Calculated properties

compound & system & theory & remark & Gibbs free energy of the product complex relative to the separated reactants at 25 °C [kJ/mol] \\
\hline
splitting of the silicon model compound Si(OH)3-SiH3 at the Si-Si bond by the OH⁻ anion in water & associative pathway, 6 additional explicit waters, etchant concentration 1 mol/L & LC-ωPBE-D3(BJ)/SMD//B3LYP-D4 & this method missed its lab check & -113.9 \\
aqueous cleavage of the Si-O bond of Si(OH)2F-OSiH3 (a cluster model of SiO2) by water (helped by NH4⁺) & associative pathway, 3 additional explicit waters, etchant concentration 1 mol/L & r2SCAN-D4/SMD//B3LYP-D4 & this method missed its lab check & 25.1 \\
hydrolysis of the Si–N bond in the silicon nitride cluster model Si(NHSiH3)F2-NHSiH3 by water in aqueous solution & microsolvated by 3 additional waters, in pure water, associative channel & LC-ωPBE-D3(BJ)/SMD//B3LYP-D4 & this method missed its lab check & -24.2 \\
H3PO4-assisted Si(NH2)2F-N(SiH3)2 + H2O reaction (aqueous Si–N cleavage, silicon nitride cluster model) & associative pathway, 3 additional explicit waters, etchant concentration 1 mol/L & LC-ωPBE-D3(BJ)/SMD//B3LYP-D4 & this method missed its lab check & -85.2 \\
NH3-promoted aqueous-phase hydrolysis of the Si-O linkage in the Si(OH)2F-OSi(OH)3 cluster representing SiO2 & associative pathway, 3 additional explicit waters, etchant concentration 1 mol/L & ωB97M-V/SMD//B3LYP-D4 & this method missed its lab check & 20.9 \\
In-N bond breaking by HF2⁻(aq) in InN modeled as an In(OH)F(H2O)-NHIn(OH)2(H2O) cluster & with 3 extra explicit water molecules and 1 M etchant, route where the new group first attaches to the metal & PBE0-D3(BJ)/SMD//B3LYP-D4 & this method missed its lab check; includes the metal's uptake of water; the metal may hold too few waters; forms with a further bridge, which can be much lower, were left out & -39.0 \\
Si-N bond breaking by acid hydrolysis (H3O⁺ in water, Si3N4 cluster model Si(OH)2F-NHSiH3) & associative pathway, 3 additional explicit waters, etchant concentration 1 mol/L & ωB97M-V/SMD//B3LYP-D4 & this method missed its lab check & -28.8 \\
reaction of NH2OH, via its O atom, with the Ta2O5 cluster model TaO(OH)2-OTaO(OH)2 that breaks the Ta–O bond in aqueous solution & with 3 extra explicit water molecules and 1 M etchant, route where the new group first attaches to the metal & ωB97M-V/C-PCM//B3LYP-D4 & this method missed its lab check; includes the metal's uptake of water; the metal may hold too few waters; forms with a further bridge, which can be much lower, were left out & -39.9 \\
Si-O bond breaking by HF2⁻(aq) in SiO2 modeled as a Si(OSiH3)3-OH cluster & associative pathway, 3 additional explicit waters, etchant concentration 1 mol/L & ωB97M-V/C-PCM//B3LYP-D4 & this method missed its lab check & 5.3 \\
breaking of the Si-O bond of Si(OH)2-O by H3PO4 under aqueous conditions in strained SiO2 modeled as the cyclic cluster Si(OH)2O(SiH2O)2 & associative pathway, 3 additional explicit waters, etchant concentration 1 mol/L & PBE0-D3(BJ)/SMD//B3LYP-D4 & this method missed its lab check & 1.8 \\
cleavage of the Si–O bond by HF in water for the Si(OSiH3)(OH)F-OSiH3 cluster model of SiO2 & associative pathway, 3 additional explicit waters, etchant concentration 1 mol/L & LC-ωPBE-D3(BJ)/SMD//B3LYP-D4 & this method missed its lab check & 25.5 \\
HF2⁻ attack on Si(OH)3-OH in aqueous solution with Si–O bond cleavage & associative pathway, 3 additional explicit waters, etchant concentration 1 mol/L & ωB97M-V/SMD//B3LYP-D4 & this method missed its lab check & -1.3 \\
Al-O bond breaking by HF2⁻(aq) in Al2O3 modeled as an Al(OH)F(H2O)-OAl(OH)2(H2O) cluster & with 3 extra explicit water molecules and 1 M etchant, route where the new group first attaches to the metal & ωB97M-V/SMD//B3LYP-D4 & this method missed its lab check; includes the metal's uptake of water; the metal may hold too few waters; forms with a further bridge, which can be much lower, were left out & -56.5 \\
aqueous cleavage of the In-O bond of In(OH)2(H2O)-OZn(OH)(H2O)2 (a cluster model of an oxide of In, Ga, Zn or Sn, such as IGZO or ITO) by HCl & explicit solvation by 3 extra waters, 1 molar etchant in preassociated form, bond from metal to entering group formed first & ωB97M-V/C-PCM//B3LYP-D4 & this method missed its lab check; includes the metal's uptake of water; the metal may hold too few waters; forms with a further bridge, which can be much lower, were left out & -65.2 \\
aqueous-phase reaction of HF plus H3O⁺ with the aluminum silicate model cluster Al(OH)2(H2O)–OSi(OH)3 that breaks the Al–O bond & explicit solvation by 3 extra waters, 1 molar etchant in preassociated form, bond from metal to entering group formed first & DLPNO-CCSD(T)/CBS//B3LYP-D4 plus ωB97M-V/SMD solvation & this method missed its lab check; includes the metal's uptake of water; the metal may hold too few waters; forms with a further bridge, which can be much lower, were left out & -42.2 \\
the aqueous cleavage of the Ta-O bond of TaO(OH)2-OTaO(OH)2 (a cluster model of Ta2O5) by acetic acid & 3 further explicit waters, etchant at 1 mol/L, a path on which the metal first binds the new group & r2SCAN-D4/SMD//B3LYP-D4 & this method missed its lab check; includes the metal's uptake of water; the metal may hold too few waters; forms with a further bridge, which can be much lower, were left out & -60.6 \\
the aqueous cleavage of the Si-C bond of Si(OH)3-C≡CH (a cluster model of a low-k film, as made or after a plasma) by F⁻ & 3 further explicit waters, etchant at 1 mol/L, associative path & LC-ωPBE-D3(BJ)/SMD//B3LYP-D4 & this method missed its lab check & -22.4 \\
Si–N bond rupture upon H3PO4 attack on the silicon nitride model compound Si(NH2)(OH)2-N(SiH3)2 in aqueous media & associative pathway, 3 additional explicit waters, etchant concentration 1 mol/L & PBE0-D3(BJ)/SMD//B3LYP-D4 & this method missed its lab check & -29.5 \\
H3PO4-promoted aqueous-phase hydrolysis of the Si-N linkage in the Si(CH3)2(NH2)-NHSiH3 cluster representing SiCN & associative pathway, 3 additional explicit waters, etchant concentration 1 mol/L & PBE0-D3(BJ)/SMD//B3LYP-D4 & this method missed its lab check & -48.7 \\
Si-N bond breaking by acid hydrolysis (H3O⁺ in water, Si3N4 cluster model Si(NH2)3-NH2) & associative pathway, 3 additional explicit waters, etchant concentration 1 mol/L & ωB97M-V/C-PCM//B3LYP-D4 & this method missed its lab check & -137.0 \\
Si-N bond breaking by acid hydrolysis (H3O⁺ in water, Si3N4 cluster model Si(NHSiH3)(NH2)2-NH2) & associative pathway, 3 additional explicit waters, etchant concentration 1 mol/L & ωB97M-V/SMD//B3LYP-D4 & this method missed its lab check & -116.1 \\
cleavage of the Ga–P bond by HF in water for the Ga(OH)2(H2O)-PH2 cluster model of GaP & no further explicit waters, etchant at 1 mol/L, a path on which the metal first binds the new group & ωB97M-V/SMD//B3LYP-D4 & this method missed its lab check; includes the metal's uptake of water; the metal may hold too few waters & -37.8 \\
the aqueous cleavage of the Si-O bond of Si(OH)3-OSi(OH)3 (a cluster model of SiO2) by water (helped by NH4⁺) & 3 further explicit waters, etchant at 1 mol/L, associative path & ωB97M-V/SMD//B3LYP-D4 & this method missed its lab check & 27.1 \\
the aqueous cleavage of the Y-O bond of Y(OH)2(H2O)-OY(OH)2(H2O) (a cluster model of Y2O3) by HF2⁻ & 3 further explicit waters, etchant at 1 mol/L, a path on which the metal first binds the new group & ωB97M-V/C-PCM//B3LYP-D4 & this method missed its lab check; includes the metal's uptake of water; the metal may hold too few waters; forms with a further bridge, which can be much lower, were left out & -127.6 \\
aqueous cleavage of the Ge-N bond of Ge(OH)3-NHGeH3 (a cluster model of germanium oxynitride) by HF2⁻ & associative pathway, 3 additional explicit waters, etchant concentration 1 mol/L & ωB97M-V/SMD//B3LYP-D4 & this method missed its lab check & -28.0 \\
NH3-assisted hydrolysis of the Si–Si bond in the silicon cluster model SiH(SiH3)2-SiH3 in aqueous solution & associative pathway, 3 additional explicit waters, etchant concentration 1 mol/L & ωB97M-V/SMD//B3LYP-D4 & this method missed its lab check & -28.3 \\
the aqueous cleavage of the In-P bond of In(OH)2(H2O)-PH2 (a cluster model of InP) by HCl & 3 further explicit waters, etchant at 1 mol/L, its parts already together, a path on which the metal first binds the new group & PBE0-D3(BJ)/SMD//B3LYP-D4 & this method missed its lab check; includes the metal's uptake of water; the metal may hold too few waters & -29.6 \\
attack by HF2⁻(aq) on the SiON model cluster Si(NH2)3-OSiH3 with rupture of the Si–O bond & associative pathway, 3 additional explicit waters, etchant concentration 1 mol/L & ωB97M-V/SMD//B3LYP-D4 & this method missed its lab check & -5.9 \\
Si–Si scission by OH⁻(aq) at Si(OH)F-Si in a Si(100) cluster model (edge site, H-terminated Si10 cage) & associative pathway, 3 additional explicit waters, etchant concentration 1 mol/L & LC-ωPBE-D3(BJ)/SMD//B3LYP-D4 & this method missed its lab check & -97.6 \\
the aqueous cleavage of the Si-C bond of SiF3-CH(SiH3)2 (a cluster model of SiC or SiCO) by HF2⁻ & 3 further explicit waters, etchant at 1 mol/L, associative path & ωB97M-V/SMD//B3LYP-D4 & this method missed its lab check & -119.2 \\
cleavage of the Ga–As bond by H3PO4 in water for the GaCl2(H2O)-AsH2 cluster model of GaAs & with 3 extra explicit water molecules and 1 M etchant, route where the new group first attaches to the metal & LC-ωPBE-D3(BJ)/SMD//B3LYP-D4 & this method missed its lab check; includes the metal's uptake of water; the metal may hold too few waters & -19.2 \\
splitting of the silicon model compound SiH2(SiH3)-SiH3 at the Si-Si bond by the NH2O⁻ anion in water & associative pathway, 3 additional explicit waters, etchant concentration 1 mol/L & DLPNO-CCSD(T)/CBS//B3LYP-D4 plus ωB97M-V/SMD solvation & this method missed its lab check & -55.8 \\